Computed values

We ran r²SCAN on tetragonal Mg$_{6}$GeSb (115) (P4/nmm, no. 129) and found that its surface energy is 0.7 J/m2.